According to DFT-HSE06, BaPt₂Zn₂ (I4/mmm, tetragonal) has a density of states N(E) averaged over approximately EF ± 0.4 eV of 0.279 states/eV per atom.

According to r2SCAN-L, Sr substituting for La (next to 3 Rh) in La₈Rh₃Co (R-3m, rhombohedral) (site fraction 1/16) has a density of states N(E) averaged over approximately EF ± 0.4 eV of 0.948 states/eV per atom.

At the DFT-r2SCAN level, a neutral vacancy on the In sublattice in AgCu₄In (F-43m, cubic) (calculated in a cell of 24 atoms) shows a density of states N(E) averaged over approximately EF ± 0.4 eV of 0.328 states/eV per atom.

At the DFT-r2SCAN level, Pb substituting for In (12-fold site) in BaPt₄In₆ (P-6m2, hexagonal) (site fraction 1/18) shows a density of states N(E) averaged over approximately EF ± 0.4 eV of 0.343 states/eV per atom.